* NaCl-type cadmium(II) selenide, (001) in-plane biaxial strain of +2%: r²SCAN average DOS within approximately ±0.2 eV of the Fermi level 0.175 states/eV per atom, mean magnitude of the group velocity on the Fermi surface 3.059 10⁵ m/s, strain energy 6.263 meV atom⁻¹, half-trace of the in-plane stress tensor (compression negative) 2.293 GPa
* FrCoF6 in R-3, on the lattice of FrRhF6: GGA-PBEsol average DOS within approximately ±0.2 eV of the Fermi level 0.974 states/eV per atom, spin polarization P close to the Fermi level -100 %, maximum local spin moment 1.331 μB
* Cu2InSnSb2 in R3m: LDA average DOS within approximately ±0.2 eV of the Fermi level 0.405 states/eV per atom
* CuAl2-type RhZr₂: r²SCAN average DOS within approximately ±0.2 eV of the Fermi level 1.290 states/eV per atom
* Co₃MgC in Pm3̄m, with the lattice vectors of Co₃ZnC: HSEsol average DOS within approximately ±0.2 eV of the Fermi level 0.450 states/eV per atom, spin polarization P close to the Fermi level 6.77 %, maximum local spin moment 1.219 μB
* HfRh₆Ga in P4/mmm: LDA average DOS within approximately ±0.2 eV of the Fermi level 0.854 states/eV per atom
* Nb₃Rh in Pm3̄n, (001) in-plane biaxial strain of +1.5%: WC average DOS within approximately ±0.2 eV of the Fermi level 0.796 states/eV per atom
* BaZnGa in P4/nmm: GGA-PBEsol (remark: doubtful: the average over energy may be far from the value at the Fermi level itself, and can even change the other way) average DOS within approximately ±0.2 eV of the Fermi level 0.597 states/eV per atom
* ZrCoCuZn in F4̄3m: PBEsol+SOC average DOS within approximately ±0.2 eV of the Fermi level 0.853 states/eV per atom, maximum local spin moment 0.420 μB, highest atom-resolved orbital moment mL in absolute value 0.028 μB
* WInO4 in Cmmm, +3% biaxial strain in the (001) plane: TPSS average DOS within approximately ±0.2 eV of the Fermi level 0.199 states/eV per atom, strain energy 18.63 meV atom⁻¹, half-trace of the in-plane stress tensor (compression negative) 8.264 GPa
* 1T-MnSe2 in P-3m1: r2SCAN+rVV10 average DOS within approximately ±0.2 eV of the Fermi level 0.276 states/eV per atom, mean magnitude of the group velocity on the Fermi surface 4.337 10⁵ m/s, spin polarization P close to the Fermi level 79.79 %, maximum local spin moment 3.432 μB [measured: MnSe2 (pyrite, Pa-3): ordered moment = 5 μB (for Mn)]
* TiCuB in P3̄m1, with the lattice vectors of TiAuB: mBEEF average DOS within approximately ±0.2 eV of the Fermi level 0.568 states/eV per atom
* ThCr2Si2-type LaNi₂As₂, (001) in-plane biaxial strain of +1.5%: r2SCAN-L average DOS within approximately ±0.2 eV of the Fermi level 0.465 states/eV per atom
* HfZrInN in P3̄m1: mBEEF average DOS within approximately ±0.2 eV of the Fermi level 0.363 states/eV per atom
* Sr₂N₂Cl in C2/c, (001) in-plane biaxial strain of -3%: r2SCAN-L average DOS within approximately ±0.2 eV of the Fermi level 0.446 states/eV per atom
* Ti2GaC in R-3m: optB86b-vdW average DOS within approximately ±0.2 eV of the Fermi level 0.357 states/eV per atom, mean magnitude of the group velocity on the Fermi surface 4.189 10⁵ m/s
* SrAg₅ in P6/mmm, (112̄0) in-plane biaxial strain of +1.5%: SCAN+rVV10 average DOS within approximately ±0.2 eV of the Fermi level 0.377 states/eV per atom, strain energy 2.430 meV atom⁻¹, half-trace of the in-plane stress tensor (compression negative) 1.548 GPa
* ScPd₅Sb in P4/mmm, with the lattice vectors of ScPd₅As: HSE06 average DOS within approximately ±0.2 eV of the Fermi level 0.131 states/eV per atom
* HfTiMoPd in P4mm: TM average DOS within approximately ±0.2 eV of the Fermi level 0.688 states/eV per atom, mean magnitude of the group velocity on the Fermi surface 3.688 10⁵ m/s
* MoIr₂ in Cmcm: HSE06 average DOS within approximately ±0.2 eV of the Fermi level 0.484 states/eV per atom
* Nb₂Zn in I4/mcm: r2SCAN+D3(BJ)-ATM average DOS within approximately ±0.2 eV of the Fermi level 0.736 states/eV per atom
* Ti2W3 in R-3m: AM05 average DOS within approximately ±0.2 eV of the Fermi level 1.135 states/eV per atom
* V₃B₂ in P4/mbm: LDA average DOS within approximately ±0.2 eV of the Fermi level 0.361 states/eV per atom
* Al₃GaN₂As₂ in Amm2: r2SCAN+rVV10 average DOS within approximately ±0.2 eV of the Fermi level 0.141 states/eV per atom
* Nb₃B₄ in Immm, (100) in-plane biaxial strain of -2.4%: HISS average DOS within approximately ±0.2 eV of the Fermi level 0.220 states/eV per atom, strain energy 27.04 meV atom⁻¹, half-trace of the in-plane stress tensor (compression negative) -18.46 GPa
* 1T-TaSe2 in P-3m1: r2SCAN-L average DOS within approximately ±0.2 eV of the Fermi level 0.542 states/eV per atom, mean magnitude of the group velocity on the Fermi surface 4.954 10⁵ m/s
* La₂YGe in P4/mmm: LDA average DOS within approximately ±0.2 eV of the Fermi level 1.253 states/eV per atom, mean magnitude of the group velocity on the Fermi surface 3.243 10⁵ m/s
* Mg₂CdNi₃Zn₂ in Immm, with the lattice vectors of Mg₂CdPd₃Zn₂: rev-vdW-DF2 average DOS within approximately ±0.2 eV of the Fermi level 0.411 states/eV per atom
* Ta₃W₂Mo in Cmm2: optB88-vdW average DOS within approximately ±0.2 eV of the Fermi level 0.721 states/eV per atom
* AuPd in Pmmn: HSE06 average DOS within approximately ±0.2 eV of the Fermi level 0.338 states/eV per atom
* MoPt2-type WPt₂, at 8 GPa: HISS average DOS within approximately ±0.2 eV of the Fermi level 0.391 states/eV per atom, mean magnitude of the group velocity on the Fermi surface 7.448 10⁵ m/s
* BaCuSi in P63/mmc: AM05 average DOS within approximately ±0.2 eV of the Fermi level 0.691 states/eV per atom